{"compound": "bare Ge(100), with buckled dimers (p(2×2))", "system": "O atom (in ClMoO2; bonded to Mo) of the adsorbed product of the step MoO2Cl2 → MoO2Cl* + Cl*, coverage 0.78 per nm²", "method": "r2SCAN+rVV10", "remark": "the product may have lower forms", "bond length d(O-Mo) [angstrom]": 1.68, "height h above the top non-H atom of the adsorbate-free slab [angstrom]": 0.7}